## diamond cubic silicon, vacancy complexed with an interstitial H atom, charge 0, Cs symmetry, local vibrational mode: the highest of 3, mainly a stretch of Si-H
PBEsol at r2SCAN's lattice results
ω_harm (64-site cell, 1 k-point): 1970 cm-1